Computed values

| formula | space group | case | theory | remark | result |
|---|---|---|---|---|---|
| diamond cubic Si | Fd-3m | Ni_{i}–Bi_{Si} pair | HSE06 | shallow levels aren't counted | highest stable charge 1 e; lowest stable charge 0 e |
| BaAgAs | P63/mmc | C on As's site | r2SCAN+rVV10 with HSE06 band edges | - | transition level above valence band (0/-1) 0.01 eV; transition level below conduction band (0/-1) 0.68 eV |
| NbPV | Pnma | - | r²SCAN | - | energy of formation -0.99 eV/atom |
| ordered BaTe0.5Se2.5 (110) surface | Cm | BaSe2-terminated, with Te beneath, from the bulk band edges | HSE06 | - | ionization energy 4.62 eV |
| Ti2O(PO4)2 | P-1 | self-trapped hole | r²SCAN | - | trapping energy 0.92 eV; level above valence band 2.23 eV; distortion energy 1.31 eV |
| olivine-type Mg2SiS4 | Pnma | interstitial Si, in the growth that favours it most | r2SCAN with HSE06 band edges | - | formation energy with Fermi level at valence band top (charge -2) 10.31 eV; formation energy with Fermi level at valence band top (charge -3) 15.07 eV |
| Ca2O4Sn | Imma | Li_{Ca} defect, 4e site (0, 0.25, 0.61) | r2SCAN with HSE06 band edges | further charges may be stable | zero phonon line (electron capture at charge 0) 2.63 eV; relaxation energy (electron capture at charge 0) 1.13 eV; mean phonon energy (electron capture at charge 0) 52 meV; lower bound on the Huang Rhys factor (electron capture at charge 0) 21.5; classical barrier to nonradiative capture (electron capture at charge 0) 0.50 eV; emission peak if radiative (electron capture at charge 0) 1.50 eV |
| BaMnS2 (100) surface | Cmcm | BaMnS2-terminated, with BaMnS2 beneath, from the bulk band edges | HSE06 | - | ionization energy 5.24 eV |
| Ba2HfO4 | Pbam | O migration by the vacancy mechanism, charge: -2, path: the easiest | HSE06 on a learned potential's paths | - | migration barrier 0.34 eV |
| GeLaS3 (001) surface | P21/c | S-terminated, with GeS beneath, from the bulk band edges | HSE06 | - | electron affinity 3.46 eV |
| Mn2Se4Zn (100) surface | Fd-3m | terminated by 2 Se, with 2 Mn beneath and, on the other side, Zn-terminated, with 2 Se beneath | r²SCAN | - | mean surface energy 0.47 J/m²; mean tensile surface stress averaged over directions 1.3 N/m |
| Al2O6Sr3 (001) surface | I4/mmm | O-terminated, with Sr beneath, from the bulk band edges | HSE06 | - | ionization energy 4.42 eV |